First-principles data

| Compound | Space group | Case | Theory | Remark | Result |
|---|---|---|---|---|---|
| TaB | Cmcm | -0.75% uniaxial strain along [001] | DFT-HSE06 | without LO-TO splitting | highest phonon wavenumber at q = 0 (without LO–TO splitting) 630 cm^-1 |
| orthorhombic KRb3Cl4F4 | Amm2, #38 | applied [001]–[100] shear of +1.8% | M08-HX | - | calculated E_gap 7.8 eV |
| tetragonal NbAg2Au | I4/mmm, #139 | - | DFT-r2SCAN | - | mean atomic volume 17 Å^3/atom |
| tetragonal Ta2CrMn | P4/mmm, #123 | - | DFT-r2SCAN | - | density ρ 13.54 g/cm^3; mean nearest-neighbour (NN) spacing 2.650 Å; cell parameter a 3.059 Å; c 6.145 Å; mean Mn-site bond distance (CN = 8) 2.647 Å |
| rhombohedral Al2B3P4As | R3m, #160 | - | r2SCANh | - | mean atomic volume 15 Å^3/atom |
| Ge2SiC | Pmm2 | -1.5% biaxial strain in the (001) plane | DFT-HSE06 | - | calculated E_gap 0.0 eV |
| monoclinic SnGe2Si6C | Cm, #8 | - | TASK | - | CBM effective mass 0.28 m0 |
| NiAs-type SnCu | P6_3/mmc, #194 | -2.4% (10-10) biaxial strain | TM | doubtful | strain energy 8.911 meV/atom |
| monoclinic Sr2In2O2Te3 | C2/m, #12 | - | DFT-PBEsol | - | hole eff. mass (directional harmonic avg.) 0.299 m0; arithmetic mean of the Voigt and Reuss shear moduli 21.16 GPa; polycrystalline Young's modulus (Hill) 53.90 GPa; isotropic Poisson ratio (VRH) 0.274; polycrystalline longitudinal elastic wave velocity vl 3.369 km/s |
| KLaPo2 | P63/mmc | - | DFT-HSE06 | - | CBM effective mass 0.50 m0 |
| orthorhombic In2Te | Cmcm, #63 | - | DFT-r2SCAN | - | maximum distance from Te to its first-shell neighbors 3.190 Å |
| stannite Ag2CdGeSe4 | - | - | PET-OMAD-S (machine-learned potential) | - | elastic stiffness coefficient c44 20.02 GPa; isotropic Poisson ratio (VRH) 0.377; polycrystalline longitudinal elastic wave velocity vl 3.545 km/s; polycrystalline shear wave velocity 1.577 km/s; ΘD (elastic) 179.6 K |